Computed values

orthorhombic Na₂VO₃ [Pnma] was studied in DFT (r2SCAN), where its density equals 3.31 g/cm³, its energy above competing phases equals 29 meV/atom and its cohesive energy equals 4.89 eV/atom.
orthorhombic Gd₄Mo₄O₁₁ [Pbam] was studied in derived from displacements and Berry phases for the dielectric response (r2SCAN+U), where its mean frequency of the polar vibrations equals 154 cm⁻¹.
Within r2SCAN+U+rVV10, monoclinic Na₃Mn₂Cl₈ [C2/m] is found to have a density of 2.56 g/cm³, an energy above competing phases of 56 meV/atom and a states at Fermi level of 0.53 per eV per atom.
tetragonal Fe₂Pt [I4/mmm] was studied in DFT (r2SCAN), where its shear modulus equals 38 GPa and its Young's modulus equals 108 GPa.
Within DFT (r2SCAN), the (201) surface of W3B2 [P4/mbm] is found to have a work function of 4.82 eV.
tetragonal ordered ZnSn₀.₅Ge₀.₅As₂ [I-4] was studied in HSE06, intrinsic part, bands filled at 300 K, where its spin Hall conductivity in HSE06 equals 0 ħ/e S/cm and its spin Hall conductivity in HSE06 with the spin along its own flow equals 0 ħ/e S/cm.
Within Boltzmann equation in PET-MAD, on a structure that the potential relaxed and DFT didn't, tetragonal ZnSiAs₂ [I-42d] (temperature: 300) is found to have a mean lattice thermal conductivity at 300 K by the Boltzmann equation in a learned potential of 24.47 W/(m K), a lattice thermal conductivity in its best direction at 300 K by the Boltzmann equation in a learned potential of 25.20 W/(m K), a lattice thermal conductivity in its worst direction at 300 K by the Boltzmann equation in a learned potential of 23.02 W/(m K), a ratio of the best direction's lattice thermal conductivity to the worst's at 300 K by the Boltzmann equation in a learned potential of 1.09, a mean lattice thermal conductivity with one isotope of each element at 300 K by the Boltzmann equation in a learned potential of 25.49 W/(m K) and a mean width of the phonons, as a share of their frequency, at 300 K by the Boltzmann equation in a learned potential of 0.47 %. As measured, it has a thermal conductivity of 0.14 W/(cm K) (300 K).
tetragonal BeCdSi₂Sb₄ [I-4] was studied in DFT (r2SCAN), where its shear modulus equals 34 GPa and its Young's modulus equals 84 GPa.